Simulation summary

the aqueous cleavage of the Si-Sb bond of Si(OH)3-SbH2 (a cluster model of antimony-doped silicon) by water, 3 further explicit waters, in pure water, associative path
functional: ωB97M-V/C-PCM//B3LYP-D4
remark: this method missed its lab check
G(product complex) − G(separated reactants) at 25 °C: -64.7 kJ/mol

In–O bond cleavage by HCl in the indium silicate cluster model In(OH)₂(H₂O)-OSi(OH)₃ in aqueous solution, reactants plus 3 explicit H2O, preformed etchant complex conc. 1 M, incoming group attaches to the metal first
functional: r²SCAN-D4/SMD//B3LYP-D4
remark: this method missed its lab check; includes the metal's uptake of water; the metal may hold too few waters; forms with a further bridge, which can be much lower, were left out
G(product complex) − G(separated reactants) at 25 °C: -82.7 kJ/mol

Si-N bond breaking by aqueous N(CH₃)₄⁺/OH⁻ etchant in the Si nitride model cluster Si(NHSiH₃)(NH₂)₂-NHSiH₃, reactants plus 3 explicit H2O, preformed etchant complex conc. 1 M, associative mechanism
functional: r²SCAN-D4/SMD//B3LYP-D4
remark: this method missed its lab check
G(product complex) − G(separated reactants) at 25 °C: -34.3 kJ/mol

Ti-O bond breaking by aqueous HF/H₃O⁺ etchant in the TiF₃-OSi(OH)₃ cluster model of Ti silicate, reactants plus 3 explicit H2O, preformed etchant complex conc. 1 M, incoming group attaches to the metal first
functional: ωB97M-V/C-PCM//B3LYP-D4
remark: this method missed its lab check; includes the metal's uptake of water; the metal may hold too few waters; forms with a further bridge, which can be much lower, were left out
G(product complex) − G(separated reactants) at 25 °C: -42.7 kJ/mol

the aqueous cleavage of the Hf-O bond of Hf(OH)3-OZr(OH)3 (a cluster model of doped or mixed HfO2) by HF2⁻, 3 further explicit waters, etchant at 1 mol/L, a path on which the metal first binds the new group
functional: r²SCAN-D4/SMD//B3LYP-D4
remark: this method missed its lab check; includes the metal's uptake of water; the metal may hold too few waters; forms with a further bridge, which can be much lower, were left out
G(product complex) − G(separated reactants) at 25 °C: -149.6 kJ/mol

aqueous cleavage of the Si-C bond of SiF3-CH=CH2 (a cluster model of a low-k film, as made or after a plasma) by water, associative pathway in pure water, 3 extra explicit H2O
functional: ωB97M-V/C-PCM//B3LYP-D4
remark: this method missed its lab check
G(product complex) − G(separated reactants) at 25 °C: -63.9 kJ/mol

rupture of the silicon–oxygen bond of the low-k organosilicate model compound Si(CH₃)(OH)₂-OH by the combined action of HF and H₃O⁺ in an aqueous medium, reactants plus 3 explicit H2O, preformed etchant complex conc. 1 M, associative mechanism
functional: LC-ωPBE-D3(BJ)/SMD//B3LYP-D4
remark: this method missed its lab check
G(product complex) − G(separated reactants) at 25 °C: -7.4 kJ/mol

the aqueous cleavage of the Si-N bond of SiF3-NHSiH3 (a cluster model of silicon nitride) by acid hydrolysis with H3O⁺, 1 further explicit water, etchant at 1 mol/L, associative path
functional: ωB97M-V/SMD//B3LYP-D4
remark: this method missed its lab check; with so few waters the separated reactants lie too high, so the etchant seems too reactive
G(product complex) − G(separated reactants) at 25 °C: -43.8 kJ/mol

breaking of the silicon–germanium bond of SiH₂(OH)-GeH₃, a cluster mimicking SiGe, by the F⁻ anion with the NH₄⁺ cation in water, reactants plus 3 explicit H2O, preformed etchant complex conc. 1 M, associative mechanism
functional: ωB97M-V/C-PCM//B3LYP-D4
remark: this method missed its lab check
G(product complex) − G(separated reactants) at 25 °C: -61.7 kJ/mol

HF-mediated In–O bond scission in [In(OH)₃–OSi(OH)₃]⁻ (In silicate cluster model) in water, microsolvated by 3 extra waters, 1 mol/L etchant, metal binds the entering ligand first
functional: ωB97M-V/C-PCM//B3LYP-D4
remark: this method missed its lab check; includes the metal's uptake of water; the metal may hold too few waters; forms with a further bridge, which can be much lower, were left out
G(product complex) − G(separated reactants) at 25 °C: -39.4 kJ/mol